DFT results

Y2PtSi3 in Fmmm, La replacing Y (next to 4 Pt and 8 Si), substituted fraction x = 1/8; r2SCAN; density of states within about 0.4 eV of the Fermi level: 0.342 states/eV per atom
TaRu5Al4 in P4/mmm, Mn replacing Ru (next to 4 Al, 6 Ru and 4 Ta), substituted fraction x = 1/20; HSE06; density of states within about 0.4 eV of the Fermi level: 0.428 states/eV per atom
Ni3C in R-3c; GAM; density of states within about 0.4 eV of the Fermi level: 0.595 states/eV per atom
Pt2SnSb3 in Pm, neutral Pt vacancy (next to 5 Sb and 1 Sn), 24-atom cell; PBEsol; density of states within about 0.4 eV of the Fermi level: 0.378 states/eV per atom
Ba3YNb2O9 in P-3m1, neutral Nb interstitial, 30-atom cell; HSE06; density of states within about 0.4 eV of the Fermi level: 0.145 states/eV per atom
La6Au3Cd2Cu10Sn9 in P2, two widely spaced dopants; PBEsol; density of states within about 0.4 eV of the Fermi level: 0.449 states/eV per atom
InAuCuBi in P3m1, neutral C interstitial, calculated in a cell of 36 atoms; r2SCAN; density of states within about 0.4 eV of the Fermi level: 0.353 states/eV per atom
MnFe3PtNi3 in Imm2; HSE12s; density of states within about 0.4 eV of the Fermi level: 0.301 states/eV per atom; spin polarisation near the Fermi level: -32.35 %; largest spin moment on one atom: 4.019 μB
WRh2Co in Amm2, Ni replacing Co, substituted fraction x = 1/8; HSE06 (remark: doubtful: the cell isn't fully relaxed); density of states within about 0.4 eV of the Fermi level: 0.368 states/eV per atom; spin polarisation near the Fermi level: 15.26 %; net spin moment of the cell: 12.49 μB; largest spin moment on one atom: 2.195 μB
LaNiAl in P21/c, Sn substituting for Al, 1 in 8; LDA; density of states within about 0.4 eV of the Fermi level: 0.624 states/eV per atom
B20 PtAl in P213; HLE17; density of states within about 0.4 eV of the Fermi level: 0.248 states/eV per atom
SrMgRh4 in F-43m, neutral O interstitial, 24-atom cell; mBEEF; density of states within about 0.4 eV of the Fermi level: 0.906 states/eV per atom
tin ditelluride in P-3m1, neutral Sn on the Te site, calculated in a cell of 27 atoms; rev-vdW-DF2; density of states within about 0.4 eV of the Fermi level: 0.615 states/eV per atom
Y5AuSe4 in I4/m, Zr replacing Y (next to 2 Au and 4 Se), substituted fraction x = 1/20; vdW-DF2; density of states within about 0.4 eV of the Fermi level: 0.518 states/eV per atom
MgTiPdIn in P4mm; PBEsol; density of states within about 0.4 eV of the Fermi level: 0.793 states/eV per atom
Y3Ir2NiAl3 in P31m; HSE06; density of states within about 0.4 eV of the Fermi level: 0.491 states/eV per atom